Calculated properties

[PBEsol ΔSCF on HSE06 geometries] amorphous ZrO2 on amorphous Al2O3, Al atom (bonded to 5 O at 1.81 to 2.05 Å; 1.8 Å from the defect's centre; 1.7 Å into the amorphous Al2O3 from the interface) at an O vacancy (charge +1; spin moment 1 μB; 0.1 Å into the amorphous Al2O3 from the interface) in a stack (remark: atoms' shifts narrowly missed their lab check; one small model of the interface; the mean of any spin-split line; atoms move off their sites; the defect has rebonded away from its first site; the frozen core made Al's shifts 12% off in test molecules): Al 2p chemical shift from the average binding energy in the bulk-like region of the amorphous Al2O3 in the absence of the defect = 0.43 eV
[r²SCAN ΔSCF] amorphous Al2O3 between TaN(001) electrodes with 4.8 more O per nm², Al atom (bonded to 5 O at 1.93 to 2.13 Å and 1 C at 1.94 Å; bonded to the added C; 4.0 Å into the amorphous Al2O3 from the electrode's outer plane) at C on O's site (2.1 Å into the amorphous Al2O3 from the electrode's outer plane) in a stack (remark: atoms' shifts narrowly missed their lab check; one small model of the interface; the stack has a lower, rebuilt form; the shift's zero is unsure by a few tenths of an eV; the frozen core made Al's shifts 12% off in test molecules): ΔE_B(Al 2p) relative to the mean E_B 3 to 5.5 Å from the metal in amorphous Al2O3 without the defect = -0.87 eV
[r²SCAN ΔSCF on HSE06 geometries] a-Al2O3 on a-SiO2, Al atom (bonded to 3 O at 1.72 to 1.97 Å and 1 Al at 2.57 Å; 2.6 Å from the defect's centre; 0.7 Å into the amorphous Al2O3 from the interface) at an O vacancy with added H (charge -1; 1.4 Å into the amorphous Al2O3 from the interface) in a stack (remark: atoms' shifts narrowly missed their lab check; one small model of the interface; includes a wider rearrangement of the stack; the frozen core made Al's shifts 12% off in test molecules): Al 2p chemical shift from the average binding energy in the bulk-like region of the amorphous Al2O3 in the absence of the defect = -1.15 eV
[PBEsol ΔSCF on r²SCAN geometries] zincblende AlAs, oxygen–carbon defect pair (O_As–C_As), charge 0, atom: Al with 1 C at 1.94 Å and 2 As at 2.45 Å, 1.9 Å from the defect (remark: such values missed their lab check, which had only other elements; one k-point can split like atoms by about 0.3 eV): Al 2p BE shift vs. pristine crystal = 0.48 eV